| compound | system | method | remark | result |
|---|---|---|---|---|
| SiH3/CoSi2(111) (Si termination, CO precoverage 3.6 nm⁻²) | simulation cell of 1.12 nm² in the surface plane | rev-vdW-DF2 | - | shortest bond from adsorbate Si to surface Co 2.37 Å; shortest bond from adsorbate Si to surface Si 2.90 Å; Si-H bond length within the adsorbate 1.50 Å |
| SiH2Cl2 on the mixed cobalt/silicon-terminated CoSi (100) surface | - | rev-vdW-DF2 | some starts fell apart, so it may be short-lived | shortest bond from adsorbate Si to surface Co 2.21 Å; shortest bond from adsorbate H to surface Co 1.52 Å; shortest bond from adsorbate Cl to surface Co 2.35 Å; longest Cl-Si bond length within the adsorbate 2.28 Å; longest Si-H bond length within the adsorbate 1.88 Å |
| SiH2 adsorbed on bare Co(0001) | coverage 1.19 per nm², intact | rev-vdW-DF2 | - | shortest bond from adsorbate Si to surface Co 2.22 Å |